Calculated properties

compound	symmetry	case	functional	remark	highest zone-center phonon [cm⁻¹]
TiNbVN3	Cm	-	PET-OMAD-S (machine-learned potential)	without LO-TO splitting	652
Ga2Al2N3P	P3m1	-0.8% biaxial strain in the (0001) plane	HSE	without LO-TO splitting	760